2H-BaNiO3 (P63/mmc, #194), Br substituting for O (Br_O), 2.78% Br substitution; PBEsol+DMFT; maximum dynamically screened moment of a d shell in the paramagnetic state: 0.455 μB; highest instantaneous on-site magnetic moment of the d electrons: 1.238 μB
tetragonal Ti5Co3 (P4/mmm, #123), Pd substituting for Co (Pd_Co) (13-fold site), 1-in-12 replacement; SOGGA (remark: doubtful: it includes the strain energy of another functional's geometry); substitution energy: -0.12 eV
hexagonal ZrMo2N3 (P63/mcm, #193), B substituting for N (B_N), 5.56% B substitution; r2SCAN+SOC; electronic density of states near the Fermi level (within about 0.4 eV): 0.413 states/eV per atom
δ′-NbN (P63/mmc), H substituting for N, 1 in 18; PBEsol; substitution energy: 2.90 eV
rhombohedral Ir2CuAl4 (R-3m, #166), (0001) face, 13.3 Å thick; HSE06; E_vac − EF: 3.90 eV
tetragonal Cu8In (I4/mmm, #139), (1 0 0) face, 11.6 Å thick; LDA; E_vac − EF: 4.44 eV
rhombohedral Ag6InAl (R-3, #148), Mg substituting for In (Mg_In), 1-in-4 replacement; PBEsol; electronic density of states near the Fermi level (within about 0.4 eV): 0.274 states/eV per atom
rhombohedral Li35CoO36 (R-3m, #166); r2SCAN+rVV10; largest local magnetic moment (spin contribution): 1.914 μB
MgHfN2 (R-3m); r2SCAN; a: 3.173 Å; lattice parameter c: 15.31 Å; calculated density: 8.616 g/cm³; mean nearest-neighbour distance: 2.213 Å; average nearest-neighbor distance around Hf (CN = 6): 2.194 Å
tetragonal NiTaO4 (I41md, #109), (1 1 0) face, 11.6 Å thick; HSE06; mean nearest-neighbour distance: 1.884 Å; film thickness (nucleus to nucleus): 11.36 Å; separation of the closest pair of atoms: 1.851 Å
Ca3Pt4Si2 (C2/m); vdW-DF-cx (remark: doubtful: it includes the strain energy of another functional's geometry); ΔHf: -0.92 eV per atom
tetragonal PtPd6Cu (P4/mmm, #123), neutral antisite Cu on the Pt sublattice (Cu_Pt), 32-atom host supercell; HSE06; electronic density of states near the Fermi level (within about 0.4 eV): 0.908 states/eV per atom